C7H5N3S2 in P1, triclinic / DFT (r2SCAN) / calculated min. direct gap: 3.44 eV
Cs2KYBr6 in P21/c / hybrid DFT (HSE06) / calculated min. direct gap: 5.79 eV
VTcCl6 in R3, rhombohedral / r2SCAN+U / calculated min. direct gap: 0.80 eV
CrVO3F in Amm2 / r2SCAN+U / calculated min. direct gap: 1.03 eV